## Cu₄Nb₃Si₄ (Immm)
r2SCAN results
product of resistivity and electron mean free path along the least favourable axis: 39.9 ×10⁻¹⁶ Ω m²

## FePt₃Si₄Zr₂ (P-4m2)
r2SCAN results
product of resistivity and electron mean free path along the least favourable axis: 65.6 ×10⁻¹⁶ Ω m²
charge-current spin polarization Pj: -6 %

## Rh6ZnGa5 (Cmmm)
r2SCAN results
product of resistivity and electron mean free path along the least favourable axis: 22.8 ×10⁻¹⁶ Ω m²

## Ca8Fe3N8 (C2/m)
r2SCAN results
product of resistivity and electron mean free path along the least favourable axis: 268 ×10⁻¹⁶ Ω m²
charge-current spin polarization Pj: 100 %

## CrGa₂V₂ (C2/m)
r2SCAN results
product of resistivity and electron mean free path along the least favourable axis: 49.3 ×10⁻¹⁶ Ω m²

## Ga₅HfRu₆ (Cmmm)
r2SCAN results
product of resistivity and electron mean free path along the least favourable axis: 12.7 ×10⁻¹⁶ Ω m²

## Hf₄Ru₅Sc (P4/mmm)
r2SCAN results
product of resistivity and electron mean free path along the least favourable axis: 23.7 ×10⁻¹⁶ Ω m²

## CoPdV₂ (P4/mmm)
r2SCAN results
product of resistivity and electron mean free path along the least favourable axis: 9.70 ×10⁻¹⁶ Ω m²

## As₂PdY (I4/mmm)
r2SCAN results
product of resistivity and electron mean free path along the least favourable axis: 27.8 ×10⁻¹⁶ Ω m²

## Ta3WMo8 (P1)
r2SCAN results
product of resistivity and electron mean free path along the least favourable axis: 11.8 ×10⁻¹⁶ Ω m²

## Ag3Zn (P4/mmm)
r2SCAN results
product of resistivity and electron mean free path along the least favourable axis: 9.26 ×10⁻¹⁶ Ω m²

## Ni₃PtSb₄Sr₂ (P-4m2)
r2SCAN results
product of resistivity and electron mean free path along the least favourable axis: 27.5 ×10⁻¹⁶ Ω m²

## Br₆LiSn₂ (Pnnm)
r2SCAN+rVV10 results
product of resistivity and electron mean free path along the least favourable axis: 421 ×10⁻¹⁶ Ω m²

## Rh₉V₂Zn (P4/mmm)
r2SCAN results
product of resistivity and electron mean free path along the least favourable axis: 13.9 ×10⁻¹⁶ Ω m²

## MnSc₅ (C2/m)
r2SCAN results
product of resistivity and electron mean free path along the least favourable axis: 94.3 ×10⁻¹⁶ Ω m²

## Mg₂ScZr₂ (I4/mmm)
r2SCAN results
product of resistivity and electron mean free path along the least favourable axis: 85.5 ×10⁻¹⁶ Ω m²

## BaSrGa2Si2 (P63/mmc)
r2SCAN results
product of resistivity and electron mean free path along the least favourable axis: 48.3 ×10⁻¹⁶ Ω m²

## Al₁₄Ni (P4₂/mnm)
r2SCAN results
product of resistivity and electron mean free path along the least favourable axis: 11.1 ×10⁻¹⁶ Ω m²

## C₂NZr₃ (C2/c)
r2SCAN results
product of resistivity and electron mean free path along the least favourable axis: 16.4 ×10⁻¹⁶ Ω m²

## Al₃CuNiRhZr₃ (P-6)
r2SCAN results
product of resistivity and electron mean free path along the least favourable axis: 165 ×10⁻¹⁶ Ω m²

## La6Sn2GeTe3 (C2/m)
r2SCAN+rVV10 results
product of resistivity and electron mean free path along the least favourable axis: 163 ×10⁻¹⁶ Ω m²

## Ni2Rh3Pt4 (C2/m)
r2SCAN results
product of resistivity and electron mean free path along the least favourable axis: 9.87 ×10⁻¹⁶ Ω m²
charge-current spin polarization Pj: -21 %

## Hf2Mn3Ni (R-3m)
r2SCAN results
product of resistivity and electron mean free path along the least favourable axis: 15.4 ×10⁻¹⁶ Ω m²
charge-current spin polarization Pj: 22 %

## La2NiRuB2N2 (P-4m2)
r2SCAN results
product of resistivity and electron mean free path along the least favourable axis: 29.1 ×10⁻¹⁶ Ω m²